C16H24CoKO10 (#146) was studied in r²SCAN+rVV10, where its stiffness coefficient c15 equals 1.0 GPa.

Ca2B2O5 (P-1) was studied in r2SCAN, where its hole effective mass mh* at 7° to the [1−11] axis equals 2.2 m_0, its hole effective mass mh* at 5° to the [011] axis equals 4.7 m_0 and its hole effective mass at 28° from the normal to the bc plane equals 42 m_0.

Within r2SCAN, BaIrPtGe2 (#119) is found to have a ΔHf of -0.72 eV/atom.

Within r2SCAN, KLi3GeS4 (#2) is found to have an average Bader charge of K of 0.84 e, an average Bader charge of Li of 0.89 e, an average Bader charge of Ge of 1.45 e and an average Bader charge of S of -1.24 e.

LiNi3Ge (#63) was studied in r2SCAN, where its magnitude of CQ(Ge) equals 2.98 MHz and its highest-frequency Ge NQR line equals 0.495 MHz.

Sc3Mg2Ga4 (#12) was studied in r2SCAN, where its DOS at EF equals 0.50 per eV per atom.

Within r2SCAN, La2Pd4Sb3P (#115) is found to have an intraband plasma frequency of 3.71 eV, a root mean square (RMS) electron velocity on the Fermi surface of 6.31 ×10⁵ m/s, an interconnect figure of merit ρλ of 23.1 ×10⁻¹⁶ Ω m², a lowest Drude plasma frequency of 2.49 eV, a maximum plasma frequency of 4.20 eV and an electrical resistivity times electron mean free path (ρ·λ) for transport along the best axis of 18.0 ×10⁻¹⁶ Ω m².

BaHfZn4 (#191) was studied in r2SCAN, where its N(EF) including spin-orbit coupling equals 0.56 per eV per atom.

MnCmGeO5 (#2) was studied in r²SCAN+U, where its M_tot equals 3 μB per formula unit and its saturation magnetisation μ_0M_s equals 0.35 T.

Within r²SCAN+rVV10, Ba5SbP2 (#140) is found to have a DOS at EF of 0.090 per eV per atom.

Within r2SCAN, Ca2Pd3AgSb4 (P-4m2) is found to have a worst-axis ρ0λ of 34.0 ×10⁻¹⁶ Ω m².

Within r2SCAN, KRhNp2S4 (#63) is found to have a Vzz(K) of -0.80 ×10²¹ V/m², a η of the EFG at K of 0.22, a magnitude of CQ(K) of 1.17 MHz, a highest-frequency K NQR line of 0.589 MHz, a Vzz(Rh) of -6.70 ×10²¹ V/m² and a η of the EFG at Rh of 0.63.

Ta2V3Co (#166) was studied in r2SCAN, where its spectral reflectance R(λ) at 450 nm equals 59 %, its spectral reflectance R(λ) at 550 nm equals 62 %, its spectral reflectance R(λ) at 633 nm equals 63 % and its spectral reflectance R(λ) at 650 nm equals 63 %.

C8H12MgN2O8 (#14) was studied in r²SCAN+rVV10, where its modulus of rigidity equals 18.8 GPa, its Young's modulus equals 47.8 GPa, its Poisson ratio equals 0.27, its crystallographic density Dx equals 1.92 g/cc, its bulk modulus −V(∂P/∂V) equals 29.4 GPa and its elastic anisotropy (universal index) equals 3.2.

Within r2SCAN, VNi12Ge3 (#123) is found to have a CIELAB lightness L* of 86, a CIE 1976 a* coordinate of -1, a CIE 1976 b* coordinate of 6 and a C*ab of 6.

Within r2SCAN, Ca2AgAu2 (#71) is found to have a ratio of absorption cross-section to particle volume for a small sphere suspended in water at wavelengths of 400 to 700 nm of 35 μm²/μm³ and a ratio of absorption cross-section to particle volume for a small sphere suspended in water at wavelengths of 700 to 1350 nm of 6.7 μm²/μm³.

Within r2SCAN, LuRu4B4 (#142) is found to have a CIELAB lightness L* of 79, a CIE 1976 a* coordinate of -1, a CIE 1976 b* coordinate of 3 and a C*ab of 3.

Within r²SCAN+U, La4NiAl3O12 (#139) is found to have an average Bader charge of La of 2.16 e, an average Bader charge of Ni of 1.50 e, an average Bader charge of Al of 2.59 e and an average Bader charge of O of -1.49 e.

Within r²SCAN+rVV10 shifted to the HSE06 gap, Ba2Bi2O2S3 (#12) is found to have a real part of the refractive index for E ∥ c at 589 nm of 2.36, a refractive index along a* (λ = 589 nm) of 3.21 and a RI at 589 nm (along b) of 3.33.

Within r²SCAN+rVV10, C30H28Cu2N6O12 (#2) is found to have an avg. spin mag. moment per Cu (own + induced) of 1 μ_B.

Within r2SCAN, Mo5B3 (I4/mcm) (remark: metallic, and in good metals electrons carry most of the heat) is found to have a ratio of bulk to shear moduli (K/G) of 1.74, a longitudinal sound velocity vL of 7.78 km s⁻¹, a transverse acoustic velocity of 4.44 km s⁻¹, an average speed of sound of 4.93 km s⁻¹, a Debye temperature θD of 646 K and a minimum phonon thermal conductivity of 1.8 W/m-K.

NiSiO3 (C2/c) was studied in r²SCAN+U, where its dE_g/dP equals 21.3 meV/GPa, its computed V(dE_g/dV) equals -2.62 eV, its computed direct-gap volume deformation potential aV equals -2.33 eV, its relative change in magnetic moment per unit volumetric strain, (dM/M)/(dV/V) equals 0.00 and its bulk modulus −V(∂P/∂V) equals 123 GPa.

CeYBiO2 (#107) was studied in r2SCAN, where its real part ε1 of the complex permittivity for 633 nm light equals 3.2 and its imaginary part of the relative permittivity at 633 nm equals 2.8.

Within r2SCAN, LaNiOs (#74) is found to have a La 5d orbital occupancy per atom of 2.4, a centroid of the occupied La 5d PDOS (EF = 0) of -2.75 eV, a La 4f orbital occupancy per atom of 0.3, a centroid of the occupied La 4f PDOS (EF = 0) of -1.81 eV, a Ni 3d orbital occupancy per atom of 8.8 and a centroid of the occupied Ni 3d PDOS (EF = 0) of -1.76 eV.